NbW2S3Te3 (Cm), substitutional N impurity at the S site (N(S)) (site 2 of 3), 1/9 substitution / optB88-vdW (remark: doubtful: it includes the strain energy of another functional's geometry) / substitution energy E_sub: 1.22 eV
Ir2Pt2Ni (C2/m) / r2SCAN (remark: doubtful: it includes the strain energy of another functional's geometry) / formation enthalpy: 0.07 eV per atom
RhNi4 (I4/m), (110) surface, 4.0 Å film / PBEsol / near-Fermi-level density of states (DOS, window half-width ≈ 0.2 eV): 2.070 states/eV per atom / electron spin polarization in an energy window around EF: -62.55 % / largest atomic spin magnetic moment: 0.859 Bohr magnetons
γ-germanium nitride (Fd-3m) / HSE06 / calculated widest gap in the density of states around EF: 3.442 eV / calculated occupied-unoccupied gap: 3.442 eV
RbLiZnO2(1 0 0) (I-4m2), slab thickness = 3.5 Å / HSE06 / electron affinity (EA): 1.69 eV
monoclinic NiCo2Se4(0 0 1), slab thickness = 5.3 Å / PBEsol / near-Fermi-level density of states (DOS, window half-width ≈ 0.2 eV): 1.044 states/eV per atom
V11Cr(0 1 0) (Cmmm), slab thickness = 12.5 Å / HSEsol / vacuum work function: 5.05 eV
Cr3MnGa2 (P4mm), substitutional Sn impurity at the Ga site (Sn(Ga)) (next to 6 Cr, 4 Ga and 4 Mn), 1/8 substitution / MGGAC / near-Fermi-level density of states (DOS, window half-width ≈ 0.4 eV): 0.733 states/eV per atom
Mg2PdO4 (Imma), neutral vacancy on the O sublattice (V(O)) (next to 3 Mg and 1 Pd), 56-atom supercell, elemental reference states / r2SCAN+D3(BJ) / defect formation energy: 3.58 eV
MnS5F (P1), sheet, layer count 1 / rVV10 / near-Fermi-level density of states (DOS, window half-width ≈ 0.2 eV): 0.294 states/eV per atom / electron spin polarization in an energy window around EF: 17.12 % / largest atomic spin magnetic moment: 3.453 Bohr magnetons
AgCu2I4 (C2) / r2SCAN / near-Fermi-level density of states (DOS, window half-width ≈ 0.4 eV): 0.772 states/eV per atom
Mg2Cu3Ge (R-3m), neutral Ge vacancy, 24-atom cell, from the pure elements / mBEEF (remark: doubtful: it includes the strain energy of another functional's geometry) / defect formation energy: 1.61 eV
PdTl2Br2Cl4(1 0 1) (I4/mmm), slab thickness = 11.3 Å / mTASK / calculated direct gap Eg,dir: 1.856 eV
Sr2O5I(1 0 0) (C2), slab thickness = 4.5 Å / vdW-DF-cx / vacuum work function: 2.46 eV
Y6PSe3S2 (C2/m) / PBEsol / Debye temperature (elastic): 353.3 K
Ba2SrMg(1 1 0) (P4/mmm), slab thickness = 9.2 Å / MS0 / vacuum work function: 2.48 eV
PtAg5 (P4/mmm), (110) surface, 8.0 Å film / rev-vdW-DF2 / near-Fermi-level density of states (DOS, window half-width ≈ 0.2 eV): 0.377 states/eV per atom
Pb2TiNbO6 (P4/mmm), Zr substituting for Ti, 1 in 4 / PBEsol / near-Fermi-level density of states (DOS, window half-width ≈ 0.4 eV): 0.289 states/eV per atom
Mg2BeHg9S6Te6 (Cm) / HSE06 / volume per atom: 29.0 Å³/atom
MnV2ZrO6 (R3), neutral H interstitial, 40-atom cell, from the pure elements / PBEsol / defect formation energy: 1.18 eV
Pt6AgIn (P4/mmm), neutral Pt-on-In antisite, 32-atom cell / LDA / near-Fermi-level density of states (DOS, window half-width ≈ 0.4 eV): 0.918 states/eV per atom
Sc4Pt2PdCu (R-3m) / HSE06 / near-Fermi-level density of states (DOS, window half-width ≈ 0.4 eV): 0.472 states/eV per atom
bct tin(0 0 1) (I4/mmm), slab thickness = 21.9 Å / HSE06 (remark: doubtful: it includes the strain energy of another functional's geometry) / γ_surf: 0.37 J m⁻²; vs lab value: Sn (I41/amd): mean surface energy 0.68 J/m² (at the melting point)
Mg2VI6 (C2/m), sheet, layer count 1 / r2SCAN+rVV10 / electron affinity (EA): 3.08 eV
CuGeP2(1 1 0) (I-42d), slab thickness = 7.5 Å / PBEsol / vacuum work function: 5.02 eV
K3BAs2 (C2/c), substitutional Te impurity at the As site (Te(As)), 1/8 substitution / r2SCAN / net spin magnetisation per cell: 1 Bohr magnetons / largest atomic spin magnetic moment: 0.254 Bohr magnetons
1T-titanium diselenide (P-3m1), substitutional Ir impurity at the Ti site (Ir(Ti)), 1/9 substitution / HSE06 (remark: doubtful: it includes the strain energy of another functional's geometry) / substitution energy E_sub: 2.84 eV
Zr5Sn3N (P63/mcm) / r2SCAN / near-Fermi-level density of states (DOS, window half-width ≈ 0.4 eV): 0.501 states/eV per atom
Cd2OSe(1 0 0) (Cmc21), slab thickness = 3.7 Å / LDA / ionisation energy: 5.99 eV
IrPd8 (I4/mmm), (001) surface, 3.9 Å film / vdW-DF2 (remark: doubtful: it includes the strain energy of another functional's geometry) / γ_surf: 1.12 J m⁻²
Nb2Pd(1 0 1) (I4/mcm), slab thickness = 7.9 Å / r2SCAN / γ_surf: 2.21 J m⁻²
Zn2Ge3O8, (100) film, slab thickness of about 10 Å, indexed in the ordered cell, Zn atoms nearest the surface replaced with Cd / vdW-DF3-opt2 / ionisation energy: 5.18 eV